Formula & Space group & Method & Magnetic moment [Bohr magnetons per atom] \\
\hline
K2SrTaO4F & Cmcm & DFT (r2SCAN) & 0.00 \\
NbV26N27 & P-6m2 & DFT (r2SCAN) & 0.00 \\